PbLaInTe3 (Imm2); r2SCAN+rVV10; bulk modulus: 37 GPa
Ag2CdGeS4 (I-42m); DFT (r2SCAN); bulk modulus: 62 GPa
SrTi2SnO6 (Amm2); DFT (r2SCAN); bulk modulus: 79 GPa
GeTeO5 (C2/c); DFT (r2SCAN); bulk modulus: 90 GPa
GeNb9O9Cl20F (Cm); DFT (r2SCAN); bulk modulus: 21 GPa
Ba2MoO5 (I4cm); DFT (r2SCAN); bulk modulus: 46 GPa
kyawthuite (BiSbO4); DFT (r2SCAN); bulk modulus: 99 GPa
CsTlCdTe2Se (Cc); r2SCAN+rVV10; bulk modulus: 24 GPa
Bi2SnS4 (Pnma); DFT (r2SCAN); bulk modulus: 21 GPa
BaIn2P2 (R-3m); r2SCAN+rVV10; bulk modulus: 55 GPa
HfNb2Cu (P4_2/mmc); DFT (r2SCAN); bulk modulus: 157 GPa
Zr2MoTc3 (Cmcm); DFT (r2SCAN); bulk modulus: 218 GPa